Computed values

formula & space group & functional & result \\
\hline
CsBrF2 & Pnma & r²SCAN shifted to the HSE06 gap & refractive index at 589 nm (along a) 1.67; refractive index at 589 nm (along b) 1.49; refractive index at 589 nm (along c) 1.63 \\
rubidium hexatitanate & C2/m & r²SCAN shifted to the HSE06 gap & refractive index at 589 nm (nearly perpendicular to the bc plane) 2.14; refractive index at 589 nm (along b) 2.14; refractive index at 589 nm (at 5° from c) 2.25 \\
ZrTi2Pt4Sb4 & I-42m & r²SCAN shifted to the HSE06 gap & refractive index at 589 nm (across c) 5.36; refractive index at 589 nm (along c) 5.29 \\
C6H18Cl2N2O4 & P1 & r²SCAN+rVV10 shifted to the HSE06 gap & refractive index at 589 nm (at 54° from a) 1.58; refractive index at 589 nm (at 43° from b) 1.61; refractive index at 589 nm (at 30° from c) 1.62 \\
LiCa2AtO6 & R-3 & r²SCAN shifted to the HSE06 gap & refractive index at 589 nm (across c) 2.03; refractive index at 589 nm (along c) 2.07 \\
GaCrTe3 & P2_1/m & r²SCAN+rVV10 shifted to the HSE06 gap & refractive index at 589 nm (at 26° from c) 3.46; refractive index at 589 nm (along b) 3.70; refractive index at 589 nm (at 33° from a) 4.70 \\
Sc6TcO12 & R-3 & r²SCAN shifted to the HSE06 gap & refractive index at 589 nm (across c) 2.38; refractive index at 589 nm (along c) 2.37 \\
K3NaFeCl6 & C2/c & r²SCAN+U+rVV10 shifted to the HSE06 gap & refractive index at 589 nm (at 19° from b) 1.67; refractive index at 589 nm (at 21° from c) 1.67; refractive index at 589 nm (nearly perpendicular to the bc plane) 1.68 \\